{"formula": "ordered CrGaSe₁.₅S₁.₅", "sg": "Cm", "xc": "PBEsol+DMFT", "largest persistent d-electron local moment in the paramagnet [μB]": 3.189, "maximum instantaneous local moment of a d shell [μB]": 3.393}
{"formula": "Ca₆NiAs₂", "sg": "P6̄2m", "case": "neutral Ni-on-As antisite defect, 27-atom cell", "xc": "PBEsol+DMFT", "largest persistent d-electron local moment in the paramagnet [μB]": 0.042, "maximum instantaneous local moment of a d shell [μB]": 0.873}
{"formula": "Ru₇Ni₃", "sg": "P6̄m2", "xc": "PBEsol+DMFT", "largest persistent d-electron local moment in the paramagnet [μB]": 0.382, "maximum instantaneous local moment of a d shell [μB]": 1.577}
{"formula": "inverse Heusler Mn₂CoGa", "sg": "F4̄3m", "case": "Re on the Mn site (next to 4 Co and 4 Mn), 1 in 16", "xc": "PBEsol+DMFT", "largest persistent d-electron local moment in the paramagnet [μB]": 2.675, "maximum instantaneous local moment of a d shell [μB]": 3.042}
{"formula": "Fe₃InSn₂", "sg": "Cmmm", "xc": "PBEsol+DMFT", "remark": "not the ground state", "largest persistent d-electron local moment in the paramagnet [μB]": 1.692, "maximum instantaneous local moment of a d shell [μB]": 2.257, "m*/m_band": 4.429}
{"formula": "NbWV₂S₈", "sg": "P3m1", "xc": "PBEsol+DMFT", "largest persistent d-electron local moment in the paramagnet [μB]": 0.509, "maximum instantaneous local moment of a d shell [μB]": 1.817}
{"formula": "(110) FePt₂Zn surface", "sg": "P4/mmm", "case": "7.8 Å film", "xc": "PBEsol+DMFT", "largest persistent d-electron local moment in the paramagnet [μB]": 2.858, "maximum instantaneous local moment of a d shell [μB]": 2.989}
{"formula": "L10 NiFe", "sg": "P4/mmm", "case": "In on the Fe site, 1 in 16", "xc": "PBEsol+DMFT", "largest persistent d-electron local moment in the paramagnet [μB]": 2.329, "maximum instantaneous local moment of a d shell [μB]": 2.637}